indium(III) phosphide, Au dopant on an In site (Au_In), charge +1, spin 3/2, about Td symmetry, nucleus: In with 4 P at 2.55 to 2.59 Å, 4.14 Å from the atom with the most spin, mean of 12 alike by DD-PBE0 on HSE06 geometries (remark: the ground state is unsure; the isotropic part lacks core polarization) -> isotropic part of the ¹¹⁵In hyperfine interaction -13.5 MHz, anisotropic ¹¹⁵In hyperfine interaction constant b (A∥ = a + 2b) 2.95 MHz
bixbyite indium sesquioxide (Ia-3, No. 206), W-vacancy pair (W_In–V_In), charge +1, spin 1/2, on the In site with 6 O at a mean 2.18 Å and the In site with 6 O at a mean 2.19 Å, about C1 symmetry, nucleus: In with 6 O at 2.15 to 2.20 Å, 4.51 Å from the atom with the most spin by r²SCAN on HSE06 geometries (remark: this charge is never the stable one; the isotropic part lacks core polarization) -> isotropic part of the ¹¹⁵In hyperfine interaction -33.3 MHz, anisotropic ¹¹⁵In hyperfine interaction constant b (A∥ = a + 2b) 1.43 MHz
wurtzite GaN (P63mc), Cd on Ga's site next to In on Ga's site, charge 0, spin 1/2, about Cs symmetry, nucleus: In with 4 N at 2.10 to 2.11 Å, part of the defect, 5.15 Å from the atom with the most spin by r²SCAN on HSE06 geometries (remark: the isotropic part lacks core polarization) -> isotropic part of the ¹¹⁵In hyperfine interaction -83.9 MHz, anisotropic ¹¹⁵In hyperfine interaction constant b (A∥ = a + 2b) 5.28 MHz
indium gallium zinc oxide (P2/m, No. 10), F at an interstitial site (F_i), Ga and Zn ordered in rows, charge +2, spin 3/2, about Cs symmetry, nucleus: In with 6 O at 2.14 to 2.25 Å, 7.38 Å from the atom with the most spin, mean of 2 alike by r²SCAN on HSE06 geometries (remark: the isotropic part lacks core polarization) -> isotropic part of the ¹¹⁵In hyperfine interaction -5.34 MHz, anisotropic ¹¹⁵In hyperfine interaction constant b (A∥ = a + 2b) 0.08 MHz
monoclinic hafnium dioxide (P21/c, No. 14), In-Ti pair (In_Hf–Ti_Hf), charge 0, spin 1/2, about C1 symmetry, nucleus: In with 7 O at 2.10 to 2.40 Å, part of the defect, 2.34 Å from the atom with the most spin by r²SCAN on HSE06 geometries (remark: a lower, rearranged state exists; the isotropic part lacks core polarization) -> isotropic part of the ¹¹⁵In hyperfine interaction -40.8 MHz, anisotropic ¹¹⁵In hyperfine interaction constant b (A∥ = a + 2b) -1.07 MHz